## carbon tetrafluoride phase II
HSE06+D3 results
shortest C nearest-neighbour distance: 1.325 Å
first-shell C bond distance (max.): 1.326 Å

## Na$_6$CrFeSi$_2$C$_2$O$_{14}$ in No. 6
HSE06 results
remark: not the ground state
shortest C nearest-neighbour distance: 1.262 Å
first-shell C bond distance (max.): 1.290 Å

## C$_4$H$_2$N$_2$O$_4$ in No. 14
r2SCAN+D3(BJ) results
shortest C nearest-neighbour distance: 1.209 Å
first-shell C bond distance (max.): 1.532 Å

## C8H6N2S6 in P21/c
HSE06+D3 results
shortest C nearest-neighbour distance: 1.086 Å
first-shell C bond distance (max.): 1.453 Å

## C$_{16}$H$_6$F$_4$N$_2$O$_2$ in No. 14
r2SCAN+D3(BJ) results
shortest C nearest-neighbour distance: 1.080 Å
first-shell C bond distance (max.): 1.485 Å

## C$_2$H$_6$Br$_2$SSe in No. 14
r2SCAN+D3(BJ) results
shortest C nearest-neighbour distance: 1.086 Å
first-shell C bond distance (max.): 1.091 Å

## C$_9$H$_6$CrO$_3$ (benzene chromium tricarbonyl) in No. 11
HSE06+D3 results
shortest C nearest-neighbour distance: 1.079 Å
first-shell C bond distance (max.): 1.163 Å

## C$_6$H$_8$O$_5$ in No. 13
HSE06+D3 results
shortest C nearest-neighbour distance: 1.081 Å
first-shell C bond distance (max.): 1.391 Å